formula  space group  system  theory  remark  substitutional energy [eV]
Ti6CN2  P42/mnm  P substituting for N, 1 in 8  HSE  -  2.88
Sc8Si3Te4Se  R-3m  Mo substituting for Sc (next to 3 Si and 3 Te), 1 in 16  r²SCAN  -  3.05
rock-salt ZrC  Fm-3m  Na substituting for Zr, 1 in 16  GGA-PBEsol  -  7.21
Cu3Au-type Pt3Sn  -  Mo dopant on a Sn site, sublattice concentration 1/8  r²SCAN  -  1.17
Pt2Ge  I4/mmm  Sb dopant on a Ge site, sublattice concentration 1/8  MACE-MPA-0 (machine-learned potential)  -  0.63
CrCoGe  P63/mmc  Si dopant on a Ge site, sublattice concentration 1/12  r2SCAN+rVV10  -  -0.57
CsPbAs  Cm  Rb dopant on a Cs site, sublattice concentration 1/12  GGA-PBEsol  -  0.11
TiSn4S5Se5  P3m1  P dopant on a Se site (site 3 of 5), sublattice concentration 1/15  rVV10  -  1.57
Li6S2Se  C2/m  As dopant on a S site, sublattice concentration 1/8  HSE  doubtful: it includes the strain energy of another functional's geometry  3.62
La2Pd4AgSi3  P-4m2  Au dopant on a Pd site (site 2 of 3), sublattice concentration 1/16  GGA-PBEsol  -  0.57
KCu3Se2  C2/m  Ni substituting for Cu (9-fold site), 1 in 18  GGA-PBEsol  -  0.45
ZrS  P4/nmm  Ir dopant on a Zr site, sublattice concentration 1/16  PET-OMat-S (machine-learned potential)  -  1.63